At the DFT-PBEsol level, hexagonal intermetallic Zr6CoIn2 (P-62m, No. 189) shows a cell volume per atom of 20.8 Å3/atom.